First-principles data

At the DFT (LDA) level, the (010) facet of BiMnS$_2$Cl in #62 (thickness t = 3.8 Å) (remark: not the ground state) shows an ionization energy of 5.57 eV. According to r2SCAN+D3(BJ), the (010) facet of Bi$_2$Ba$_2$O$_2$Te$_3$ in #12 (thickness t = 8.7 Å) has an ionization energy of 4.35 eV. According to DFT-r2SCAN, the (010) surface of Ca2AlNbO6 in P21/c (5.4 Å film) has an ionization energy of 5.24 eV. At the DFT-r2SCAN level, a slab cut parallel to the (11$\bar{2}$0) plane of KCuCl$_2$ (potassium copper chloride) (ca. 10 Å thick, in the ordered crystal's own setting, outermost K sites occupied by Cs) shows an ionization energy of 4.97 eV. At the TASK level, a (100) film of Sr2In2O5 (about 14 Å thick (on the ordered crystal's own axes)) shows an ionization energy of 3.73 eV. According to DFT-r2SCAN, the (001) surface of Pb4Se3Te in P21/m (10.1 Å film) has an ionization energy of 4.96 eV. At the DFT-HSE06 level, the (100) facet of beta-bismuth trifluoride (thickness t = 16.3 Å) shows an ionization energy of 8.19 eV. At the TM level, a two-dimensional structure of vanadium oxydibromide in #71 (2 layers thick) shows an ionization energy of 6.28 eV.